Formula  Space group  Case  Theory  Ionization energy [eV]
BiLaOS2  -  2D sheet  PBEsol+D3(BJ)  5.32
monoclinic ordered WSe0.5Te1.5  C2/m  2D sheet, 2 layers thick  DFT-PBEsol  4.83
monoclinic ordered Cd0.5Zn0.5O  Cm  (010) face, 8.5 Å thick  DFT (LDA)  6.09
trigonal trimagnesium diphosphide  P-3m1  (11-20) face, 12.4 Å thick  PBEsol+D3  4.16